1. tetragonal strontium titanium oxide, chromium replacing titanium, charge -1, spin 3/2, about C1 symmetry, nucleus: Cr with 6 O at 1.97 to 1.99 Å, part of the defect and with the most spin: HSE06 (remark: transition-metal guests' couplings missed their lab check; some of the distortion may be the host's own; its structure isn't quite that of the measured centre; the orbital term is left out, and may be large) ⁵³Cr hyperfine tensor eigenvalue with the smallest absolute value 30.4 MHz, ⁵³Cr principal hyperfine coupling constant (intermediate in magnitude) 30.5 MHz, ⁵³Cr hyperfine tensor eigenvalue with the largest absolute value 30.5 MHz, core-polarization correction to the Fermi-contact hyperfine coupling of chromium-53 53.5 MHz